{"formula": "tetragonal intermetallic IrRh2Al3", "sg": "P4/mmm", "case": "neutral Ir-on-Al antisite defect (next to 8 Rh), 24-atom cell, from the pure elements", "xc": "GGA-PBEsol", "formation energy [eV]": 3.7}
{"formula": "trigonal sodium rhenium iodide Na2ReI6", "sg": "P-31m", "xc": "HSE", "remark": "not the ground state", "largest spin moment on one atom [μB]": 2.304}
{"formula": "Hf3PtAl3Ge2", "sg": "P-62m", "case": "(10-10) surface, 5.9 Å film", "xc": "SG4", "remark": "doubtful: it includes the strain energy of another functional's geometry", "surface energy [J/m2]": 1.6}
{"formula": "zincblende GaP", "sg": "F-43m", "xc": "M05-2X", "theoretical widest gap near the Fermi level [eV]": 4.572, "theoretical gap between filled and empty levels [eV]": 4.572, "experiment": "band gap 2.26 eV (cubic, 300 K)"}
{"formula": "rhombohedral BaBiO3", "sg": "R-3", "case": "(10-10) surface, 5.3 Å film", "xc": "r²SCAN", "surface energy [J/m2]": 0.9}
{"formula": "cubic NP3Sc4", "sg": "Pm-3m", "xc": "r²SCAN", "shear modulus (Hill average) [GPa]": 80.61, "Young's modulus (Hill average) [GPa]": 195.4, "Poisson's ratio (Hill average)": 0.212, "longitudinal speed of sound in a polycrystal [km/s]": 7.974, "transverse speed of sound in a polycrystal [km/s]": 4.819, "elastic Debye temperature [K]": 615.1}
{"formula": "Ba4Sr5Ir", "sg": "I4/mmm", "xc": "r2SCAN+SOC", "density of states within about 0.4 eV of the Fermi level [states/eV per atom]": 1.083}
{"formula": "LiSr4TaNb2O12", "sg": "I4/mmm", "xc": "mBEEF", "mean electron effective mass [m_e]": 0.89}
{"formula": "Pt3Sn4", "sg": "C2/m", "xc": "mBEEF", "remark": "doubtful: it includes the strain energy of another functional's geometry", "formation energy [eV/atom]": -0.5}
{"formula": "AlIn3Ga2Te6", "sg": "Cm", "xc": "PET-OMat-S (machine-learned potential)", "volume [Å³/atom]": 29}
{"formula": "In4SSe3", "case": "neutral Se monovacancy (site 3 of 6) in a sheet, 32-atom cell", "xc": "HSE", "theoretical widest gap near the Fermi level [eV]": 1.147, "theoretical gap between filled and empty levels [eV]": 1.147}
{"formula": "orthorhombic strontium lead fluoride Sr5Pb3F", "sg": "Fmmm", "xc": "r²SCAN", "lattice constant a [Å]": 12.34, "lattice constant b [Å]": 12.35, "lattice constant c [Å]": 15.95}
{"formula": "monoclinic rubidium potassium iron oxide Rb4K2Fe2O5", "sg": "Cm", "case": "neutral O monovacancy (site 3 of 3), 26-atom cell", "xc": "GGA-PBEsol", "net spin moment of the cell [μB]": 2, "largest spin moment on one atom [μB]": 2.971}
{"formula": "VFe2Pt9", "sg": "P4/mmm", "xc": "r²SCAN", "net magnetic moment [μB/atom]": 0.9}
{"formula": "tetragonal zirconium molybdenum oxide ZrMoO4(110) slab", "sg": "I41/amd", "case": "3.5 Å film", "xc": "MACE-MPA-0 (machine-learned potential)", "surface energy [J/m2]": 0.9}
{"formula": "monoclinic hafnium zirconium tin sulfide Hf2Zr2SnS10", "sg": "C2/m", "case": "isolated sheet, 2 layers", "xc": "HISS", "mean electron effective mass [m_e]": 0.46}